DFT results

compound, symmetry, functional, result
NbW7, P4/mmm, r²SCAN, nearest neighbours (W–W) 2.75 Å; nearest neighbours (Nb–W) 2.76 Å
Ra2PoO, P4/nmm, r2SCAN+rVV10, nearest neighbours (Ra–O) 2.52 Å; nearest neighbours (Ra–Po) 3.72 Å
La2Ir3AuSn4, P-4m2, r²SCAN, permittivity at 633 nm (ε1) -0.80; permittivity at 633 nm (ε2) 13
LaY5Mg6, Cmmm, r²SCAN, log moment slope with log volume 0.80; hydrostatic bulk modulus 40.9 GPa
Zr2Ni9Sb, P4/mmm, r²SCAN, calculated band gap 0.00 eV
LaMg3Ag2, P6/mmm, r²SCAN, reflectance (450 nm) 55 %; reflectance (550 nm) 62 %; reflectance (633 nm) 72 %; reflectance (650 nm) 71 %
NiBi2, C2/m, r²SCAN, states at the Fermi level per eV per atom of its element (Ni 3d) 0.47; states at the Fermi level per eV per atom of its element (Bi 6s) 0.030; states at the Fermi level per eV per atom of its element (Bi 6p) 0.39
MnPt5Sb, P4/mmm, r²SCAN, absorption of a small sphere in water (400 to 700 nm) 12 μm²/μm³; absorption of a small sphere in water (700 to 1350 nm) 3.5 μm²/μm³